Computed values

Sb_i in a-SiBCN:H (8% H), charge +2, mean over cells' lowest sites
functional: DFT (r2SCAN)
remark: this method missed its lab check; the glass is a bond-switching model; the guest binds to a flaw of the glass in some cells; charge or spin leaves the guest in some cells
minimum interatomic distance to Sb: 2.10 angstrom

Ag in #225, Sb solute substituting for Ag at the edge dislocation with Burgers vector 1/2⟨110⟩, Burgers vector 1/2⟨110⟩, line along ⟨112⟩, glide plane (111), one defect per 9.9 Å of line
functional: DFT-PBEsol
bulk value of the shortest Sb bond length: 2.91 angstrom
Löwdin partial charge of Sb in bulk material: -0.72 e